Calculated properties

## orthorhombic Sr2OIBr [Ima2], biaxial ε_∥ = +0.75%, (100) plane
DFT (r2SCAN) results
average volume per atom: 30.6 Å3/atom